Simulation summary

According to B2GP-PLYP-D3(BJ)//ωB97X-D3(BJ), gaseous Fe(acac)⁻ (quintet, anion of: (acetylacetonato)iron) has a spin-state splitting E_el(septet) − E_el(quintet) of 0.30 eV.
According to PBE0-D3(BJ)//ωB97X-D3(BJ), gaseous MnCp(OH)⁻ (quintet, anion of: (cyclopentadienyl)(hydroxo)manganese) has a spin-state splitting E_el(septet) − E_el(quintet) of 0.22 eV.